Calculated properties

r2SCAN+rVV10 gives a charge-neutral 180° DW in monolayer SnS-type SiTe (wall initially placed between two atomic rows, two walls per 10-cell supercell) (remark: not checked against measurements; the gap closes, so it's sensitive to the k-mesh; the wall may be at a saddle, and functionals differ widely) a domain wall energy (negative if stripe domains are favored) of 113.33 meV/Å. PBEsol gives an uncharged 180° domain wall in an SnS-type monolayer of Sn2STe (Sn and S above, Sn and Te below) (started between two rows, two walls per 10 cells) (remark: not checked against measurements; the wall may be at a saddle, and functionals differ widely) a domain wall energy (negative if stripe domains are favored) of 27.90 meV/Å, a width of the domain wall from the steepest gradient between rows of 4.5 Å and a maximum polar displacement between domain walls normalized to the single-domain value of 0.99.